Calculated properties

We ran DFT-r2SCAN on Ni4Rh4Cu in I4/mmm (remark: metallic, and in good metals electrons carry most of the heat) and found that its K/G is 2.23, its longitudinal sound velocity is 5.71 km/s, its transverse elastic wave velocity v_t is 3.02 km/s, its average acoustic velocity is 3.38 km/s, its Debye temperature is 436 K and its lower limit of lattice thermal conductivity is 1.2 W/m·K. We ran r²SCAN+U on scheelite-type UGeO4 and found that its G is 73.0 GPa, its E-modulus is 194 GPa, its Poisson's ratio ν is 0.33, its ρ_calc is 8.47 g/cm^3, its B is 187 GPa and its Ranganathan–Ostoja-Starzewski anisotropy index is 0.33. We ran DFT-r2SCAN on Ni4CoFeS8 in F-43m and found that its real dielectric function ε_1(633 nm) is 4.8 and its imaginary part of the dielectric function at 633 nm is 18. We ran r²SCAN+U on Ca4NiCo3Si8O24 in P1 and found that its zz component of the Ni electric-field-gradient tensor in its principal axis system is -0.83 ×10²¹ V/m², its quadrupole asymmetry parameter for nickel is 0.65, its Ni quadrupolar coupling constant C_Q (absolute value) is 3.24 MHz and its highest nuclear quadrupole resonance frequency of nickel is 1.73 MHz. We ran r²SCAN+rVV10 on LiSnAsF6 in P3 and found that its ΔH_f is -2.51 eV per atom. When PuMn2 in R-3m is calculated with DFT-r2SCAN, the on-site magnetic moment m_Pu is 5.08 μ_B. We ran DFT-r2SCAN on Cr2S3 in P2_1/m and found that its valence-band separation E_v1 − E_v2 within the VBM spin channel is 0.02 eV. When Ca3B2N4 in Immm is calculated with DFT-r2SCAN, the per-atom electron population of the occupied B(2p) states is 1.5, the occupied B 2p band centre relative to the VBM is -3.80 eV, the per-atom electron population of the occupied N(2p) states is 4.4 and the occupied N 2p band centre relative to the VBM is -2.80 eV. We ran r²SCAN+rVV10 on Tl2PbInBr6 in R3 and found that its ΔH_f is -0.90 eV per atom. When Cs2TaSI5 in I4mm is calculated with r²SCAN+rVV10 shifted to the HSE06 gap, the calculated absorption onset energy minus bandgap is 0.43 eV, the direct optical absorption onset E_onset at 10 μm⁻¹ is 2.65 eV, the direct absorption coefficient at 589 nm is 0.71 per μm and the ideal solar cell efficiency for a 0.5 μm thick absorber with direct absorption only is 16.8 %. When TmHfF7 in P2_1 is calculated with r²SCAN shifted to the HSE06 gap (remark: 4f levels left out), the direct optical absorption onset E_onset at 1 μm⁻¹ is 9.50 eV, the calculated absorption onset energy minus bandgap is 0.32 eV, the direct optical absorption onset E_onset at 10 μm⁻¹ is 9.61 eV, the direct absorption coefficient at 589 nm is 0.00 per μm and the ideal solar cell efficiency for a 0.5 μm thick absorber with direct absorption only is 0.0 %. When VCrIrSi in F-43m is calculated with DFT-r2SCAN, the ΔH_f is -0.47 eV per atom. When BaRu2Ge2 in I4/mmm is calculated with DFT-r2SCAN, the unscreened Drude plasma frequency ħω_p is 2.86 eV, the lowest unscreened intraband plasma energy over electric-field directions is 2.53 eV, the lowest plasmon energy ħω_pl is 12.38 eV, the α_s (opaque sample) is 56 %, the visible transmittance T_vis at a film thickness of 10 nm is 34 % and the hyperbolic window width is 0.00 eV. When CuMg2GeSe4 in I-42m is calculated with r²SCAN+rVV10, the dip position in the reflection spectrum is 690 nm and the dip reflectance is 17 %. When Th3N4 in R-3m is calculated with DFT-r2SCAN, the per-atom electron population of the occupied Th(6d) states is 1.8, the occupied Th 6d band centre relative to the VBM is -2.68 eV, the per-atom electron population of the occupied Th(5f) states is 0.6, the occupied Th 5f band centre relative to the VBM is -1.69 eV, the per-atom electron population of the occupied N(2p) states is 3.9 and the occupied N 2p band centre relative to the VBM is -1.99 eV. When PdPt6Sb2 in Immm is calculated with DFT-r2SCAN, the interband ε_2 at 3 eV is 13 and the interband ε_2 at 5 eV is 7.9.